Simulation summary

Compound, Functional, Formation energy from the elements [eV per atom]
Heusler ScPd2Sn, PBEsol, -0.91